Nb3O9Pb2Sn (Cmmm, no. 65) (shear strain of +3.38% between the [100] and [001] directions) was studied in r²SCAN, where its density of states within about 0.4 eV of the Fermi level equals 0.358 states/eV per atom, its energy relative to the unstrained cell equals 0.914 meV/atom and its shear stress equals 0.706 GPa. Within HSE06+D3, C4H20B4Cl2N2O6 (P-1, no. 2) (+1.6% strain applied along the [010] axis) is found to have a calculated smallest direct gap of 5.453 eV and a hole mass (harmonic mean over directions) of 5.151 m_e. Within PBEsol, Al3Y2 (Cmcm, no. 63) (same cell size and shape as Y2Ga3) is found to have a bulk modulus of 77 GPa. Within vdW-DF3-opt2, In4NAs3 (Pmm2) (-0.75% biaxial strain in the (001) plane) is found to have a density of states within about 0.2 eV of the Fermi level of 0.054 states/eV per atom. C14 NbCo2 (P63/mmc) was studied in r²SCAN, where its calculated band gap equals 0.0 eV. In experiments on NbCo2 (MgCu2 type, Fd-3m), the band gap is 0 eV (a metal, no gap). Within LDA, RhSn2 (Fm-3m, no. 225) is found to have a density of states within about 0.2 eV of the Fermi level of 0.390 states/eV per atom, a mean Fermi velocity of 8.205 10⁵ m/s, a shear modulus (Hill average) of 34.29 GPa, a Young's modulus (Hill average) of 94.08 GPa, an elastic constant C11 of 172.3 GPa and an elastic constant C12 of 97.49 GPa. Within PBEsol+D3(BJ), C4H6AuF6N2P (Pa-3, no. 205) (-1% strain applied along the [110] axis) is found to have a calculated band gap of 4.5 eV. Cs2K2HfSe4 (C222) was studied in r²SCAN, where its mean electron mass equals 0.52 m_e. silver indium ditelluride (Pca2_1, no. 29) was studied in evGW0@r²SCAN, where its calculated band gap equals 0.2 eV. When AgInTe2 (chalcopyrite, I-42d) is measured, the band gap is 0.97 eV (300 K). PbGe2SSe2 (Imm2) (at 6 GPa) was studied in LAK (remark: doubtful), where its refractive index at 589 nm equals 4.886. Within r²SCAN, YScO3 (Pnma) (-3% uniaxial strain along [001]) is found to have a lattice constant a of 5.764 Å, a lattice constant b of 8.021 Å, a lattice constant c of 5.267 Å, a density of 4.961 g/cm³, a mean distance to the nearest neighbour of 2.110 Å and a shortest distance from Sc to its first shell of neighbours of 2.068 Å. In the lab, unstrained YScO3 (perovskite, Pnma) shows a density of 4.931 g/cm³ (from unit-cell volume). Within HSE06, GeNiSiZr2 (C2/m, no. 12) (under biaxial strain of -2.4% in the (001) plane) is found to have a calculated band gap of 0.0 eV. Au3CuNi2Sn6 (P-31m, no. 162) was studied in r²SCAN (remark: doubtful: the average over energy may be far from the value at the Fermi level itself, and can even change the other way), where its density of states within about 0.4 eV of the Fermi level equals 0.379 states/eV per atom. MoRe3S4Te4 (R3m, no. 160) was studied in r²SCAN, where its energy of formation equals -0.5 eV/atom. Within r²SCAN, CaHfO6Pb2 (F-43m, no. 216) is found to have a volume of 14 Å³/atom. Within PET-OMAD-S (machine-learned potential), HfS4Se2Sn2 (C2/m, no. 12) (remark: doubtful: it includes the strain energy of another functional's geometry) is found to have an energy of formation of -0.7 eV/atom.